compound & case & functional & remark & solution energy at the most stable site (relative to the free gas, negative if bound, median of 5 cells) [eV] \\
\hline
low-density SiO2 glass & one CH4 molecule & r2SCAN on r2SCAN+rVV10 geometries & not checked against measurements; the glass is a bond-switching model & -0.09 \\